DFT results

compound	space group	system	theory	result	measured
Ni2OsIr2	C2/m	-	r²SCAN	cell volume per atom 12.8 Å³ per atom	-
Ga₃Rh₅O₁₂	C2/c, no. 15	-	HSE06	theoretical band gap 1.97 eV	-
Bi₂Ge₄Se₅S₂	Cm, no. 8	-	r2SCAN+D4	cell volume per atom 24.7 Å³ per atom	-
PdSb₄O₆	Fd-3m, no. 227	-	r2SCAN+rVV10	density 6.66 g cm⁻³; E_coh per atom 4.29 eV per atom	-
CuAlSi2As4	I-4	temperature: 300	Boltzmann equation in PET-MAD, on a structure that the potential relaxed and DFT didn't	relative coherence contribution to the lattice thermal conductivity at 300 K (BTE, machine-learned potential) 0.55 %; four-phonon scattering fraction for heat-carrying phonons at 300 K (BTE, MLIP) 11.9 %; κ-weighted median phonon MFP (MLIP, BTE, 300 K) 292.0 nm; lattice thermal conductivity along the a axis at 300 K from the Boltzmann transport equation with a machine learning interatomic potential 24.10 W/m-K; lattice thermal conductivity along the b axis at 300 K from the Boltzmann transport equation with a machine-learning potential 24.10 W/m-K; c-axis κ_lat at 300 K from Boltzmann transport with a machine-learned force field 21.52 W/m-K	-
ordered Hg₀.₂₅Cd₀.₇₅	Pm-3m, no. 221	-	r²SCAN	E_form 0.02 eV per atom	Cd3Hg (phase not stated): formation enthalpy = -6.52 kJ/mol
LiPtCu₆	Fm-3m, no. 225	-	r²SCAN	cell volume per atom 12.1 Å³ per atom	-
Li₄Rh	I4/m, no. 87	-	PBEsol	cell volume per atom 15.0 Å³ per atom	-